Calculated properties

Compound & Symmetry & System & Functional & Theoretical band gap [eV] \\
\hline
Ti$_{3}$FeRh$_{2}$ & P4/mmm & - & HISS & 0.0 \\
HfSn2S3Se3 & R3 & sheet, 1 layer & HSE06+D3 & 1.2 \\
wolframite-type ScTaO4 & P2/c & - & B1WC & 5.6 \\
BaIr$_{8}$P$_{4}$ & I4/m & (110) slab, 22.0 Å film & HSE06 & 0.0 \\